First-principles data

[unimolecular rate theory on CCSD(T)//PBE0-D3(BJ)] gaseous cyclo[C(CH3)(SiI3)CHCHCHCH], 10 Pa in 100 Pa of N2 (remark: the same calculation in ωB97M-V missed its lab check on main-group rates; faster routes may be missing): log10(k_max / s⁻¹) for total one-step unimolecular decomposition at 100 °C, with k_max an upper bound = -18.1, log10(k_max / s⁻¹) for total one-step unimolecular decomposition at 200 °C, with k_max an upper bound = -9.8, log10(k_max / s⁻¹) for total one-step unimolecular decomposition at 300 °C, with k_max an upper bound = -4.5, log10(k_max / s⁻¹) for total one-step unimolecular decomposition at 400 °C, with k_max an upper bound = -0.8, temperature giving an upper bound of 0.01 s⁻¹ on the total first-order rate constant for one-step unimolecular decomposition = 365 °C
[unimolecular rate theory on r²SCAN-D4//PBE0-D3(BJ)] gaseous Si3H8, 10 Pa diluted in 100 Pa N2 (remark: the same calculation in ωB97M-V missed its lab check on main-group rates): log10(k_max / s⁻¹) for total one-step unimolecular decomposition at 100 °C, with k_max an upper bound = -16.0, log10(k_max / s⁻¹) for total one-step unimolecular decomposition at 200 °C, with k_max an upper bound = -8.9, log10(k_max / s⁻¹) for total one-step unimolecular decomposition at 300 °C, with k_max an upper bound = -4.2, log10(k_max / s⁻¹) for total one-step unimolecular decomposition at 400 °C, with k_max an upper bound = -1.1, temperature giving an upper bound of 0.01 s⁻¹ on the total first-order rate constant for one-step unimolecular decomposition = 365 °C
[unimolecular rate theory on ωB97M-V//PBE0-D3(BJ)] gaseous WF4, 10 Pa diluted in 100 Pa N2 (remark: this method missed its lab check on main-group rates; the fastest channel needs a change of spin, so may be far slower): log10(k_max / s⁻¹) for total one-step unimolecular decomposition at 100 °C, with k_max an upper bound = -55.1, log10(k_max / s⁻¹) for total one-step unimolecular decomposition at 200 °C, with k_max an upper bound = -40.0, log10(k_max / s⁻¹) for total one-step unimolecular decomposition at 300 °C, with k_max an upper bound = -30.3, log10(k_max / s⁻¹) for total one-step unimolecular decomposition at 400 °C, with k_max an upper bound = -23.6
[unimolecular rate theory on PBE0-D3(BJ)] gaseous Mo(CH2CHCH2)Cp(CO)2, 10 Pa diluted in 100 Pa N2 (remark: the same calculation in ωB97M-V missed its lab check on main-group rates; a ground state's spin is unsure): log10(k_max / s⁻¹) for total one-step unimolecular decomposition at 100 °C, with k_max an upper bound = -12.5, log10(k_max / s⁻¹) for total one-step unimolecular decomposition at 200 °C, with k_max an upper bound = -6.0, log10(k_max / s⁻¹) for total one-step unimolecular decomposition at 300 °C, with k_max an upper bound = -1.7, log10(k_max / s⁻¹) for total one-step unimolecular decomposition at 400 °C, with k_max an upper bound = 1.3, temperature giving an upper bound of 0.01 s⁻¹ on the total first-order rate constant for one-step unimolecular decomposition = 290 °C
[unimolecular rate theory on ωB97M(2)//PBE0-D3(BJ)] gaseous Ni(CH2CHCH2)Cp, 10 Pa diluted in 100 Pa N2 (remark: the same calculation in ωB97M-V missed its lab check on main-group rates; the fastest channel needs a change of spin, so may be far slower): log10(k_max / s⁻¹) for total one-step unimolecular decomposition at 100 °C, with k_max an upper bound = -34.5, log10(k_max / s⁻¹) for total one-step unimolecular decomposition at 200 °C, with k_max an upper bound = -23.1, log10(k_max / s⁻¹) for total one-step unimolecular decomposition at 300 °C, with k_max an upper bound = -15.6, log10(k_max / s⁻¹) for total one-step unimolecular decomposition at 400 °C, with k_max an upper bound = -10.4, temperature giving an upper bound of 0.01 s⁻¹ on the total first-order rate constant for one-step unimolecular decomposition = 660 °C
[unimolecular rate theory on PBE0-D3(BJ)] gaseous Si2H6, 10 Pa in 100 Pa of N2 (remark: the same calculation in ωB97M-V missed its lab check on main-group rates): log10(k_max / s⁻¹) for total one-step unimolecular decomposition at 100 °C, with k_max an upper bound = -16.7, log10(k_max / s⁻¹) for total one-step unimolecular decomposition at 200 °C, with k_max an upper bound = -9.8, log10(k_max / s⁻¹) for total one-step unimolecular decomposition at 300 °C, with k_max an upper bound = -5.4, log10(k_max / s⁻¹) for total one-step unimolecular decomposition at 400 °C, with k_max an upper bound = -2.5, temperature giving an upper bound of 0.01 s⁻¹ on the total first-order rate constant for one-step unimolecular decomposition = 420 °C
[unimolecular rate theory on ωB97M-V//PBE0-D3(BJ)] gaseous WCl3, 10 Pa diluted in 100 Pa N2 (remark: this method missed its lab check on main-group rates; a ground state's spin is unsure): log10(k_max / s⁻¹) for total one-step unimolecular decomposition at 100 °C, with k_max an upper bound = -45.4, log10(k_max / s⁻¹) for total one-step unimolecular decomposition at 200 °C, with k_max an upper bound = -33.1, log10(k_max / s⁻¹) for total one-step unimolecular decomposition at 300 °C, with k_max an upper bound = -25.2, log10(k_max / s⁻¹) for total one-step unimolecular decomposition at 400 °C, with k_max an upper bound = -19.7
[unimolecular rate theory on ωB97M-V//PBE0-D3(BJ)] gaseous MoOI2, 10 Pa in 100 Pa of N2 (remark: this method missed its lab check on main-group rates): log10(k_max / s⁻¹) for total one-step unimolecular decomposition at 100 °C, with k_max an upper bound = -26.9, log10(k_max / s⁻¹) for total one-step unimolecular decomposition at 200 °C, with k_max an upper bound = -18.7, log10(k_max / s⁻¹) for total one-step unimolecular decomposition at 300 °C, with k_max an upper bound = -13.4, log10(k_max / s⁻¹) for total one-step unimolecular decomposition at 400 °C, with k_max an upper bound = -9.8
[unimolecular rate theory on ωB97M-V//PBE0-D3(BJ)] gaseous ZrCpCl3, 10 Pa diluted in 100 Pa N2 (remark: this method missed its lab check on main-group rates): log10(k_max / s⁻¹) for total one-step unimolecular decomposition at 100 °C, with k_max an upper bound = -38.5, log10(k_max / s⁻¹) for total one-step unimolecular decomposition at 200 °C, with k_max an upper bound = -26.3, log10(k_max / s⁻¹) for total one-step unimolecular decomposition at 300 °C, with k_max an upper bound = -18.4, log10(k_max / s⁻¹) for total one-step unimolecular decomposition at 400 °C, with k_max an upper bound = -12.9, temperature giving an upper bound of 0.01 s⁻¹ on the total first-order rate constant for one-step unimolecular decomposition = 755 °C
[unimolecular rate theory on PBE0-D3(BJ)] gaseous CH2CCHCCH, 10 Pa diluted in 100 Pa N2 (remark: the same calculation in ωB97M-V missed its lab check on main-group rates; faster routes may be missing): log10(k_max / s⁻¹) for total one-step unimolecular decomposition at 100 °C, with k_max an upper bound = -29.1, log10(k_max / s⁻¹) for total one-step unimolecular decomposition at 200 °C, with k_max an upper bound = -19.4, log10(k_max / s⁻¹) for total one-step unimolecular decomposition at 300 °C, with k_max an upper bound = -13.1, log10(k_max / s⁻¹) for total one-step unimolecular decomposition at 400 °C, with k_max an upper bound = -8.7, temperature giving an upper bound of 0.01 s⁻¹ on the total first-order rate constant for one-step unimolecular decomposition = 640 °C
[unimolecular rate theory on r²SCAN-D4//PBE0-D3(BJ)] gaseous SiI3OCH3, 10 Pa in 100 Pa of N2 (remark: the same calculation in ωB97M-V missed its lab check on main-group rates): log10(k_max / s⁻¹) for total one-step unimolecular decomposition at 100 °C, with k_max an upper bound = -21.3, log10(k_max / s⁻¹) for total one-step unimolecular decomposition at 200 °C, with k_max an upper bound = -13.2, log10(k_max / s⁻¹) for total one-step unimolecular decomposition at 300 °C, with k_max an upper bound = -7.9, log10(k_max / s⁻¹) for total one-step unimolecular decomposition at 400 °C, with k_max an upper bound = -4.2, temperature giving an upper bound of 0.01 s⁻¹ on the total first-order rate constant for one-step unimolecular decomposition = 480 °C
[unimolecular rate theory on CCSD(T)//PBE0-D3(BJ)] gaseous Pt(PF3)4, 10 Pa in 100 Pa of N2 (remark: the same calculation in ωB97M-V missed its lab check on main-group rates): log10(k_max / s⁻¹) for total one-step unimolecular decomposition at 100 °C, with k_max an upper bound = 5.1, log10(k_max / s⁻¹) for total one-step unimolecular decomposition at 200 °C, with k_max an upper bound = 6.3, log10(k_max / s⁻¹) for total one-step unimolecular decomposition at 300 °C, with k_max an upper bound = 6.7, log10(k_max / s⁻¹) for total one-step unimolecular decomposition at 400 °C, with k_max an upper bound = 6.8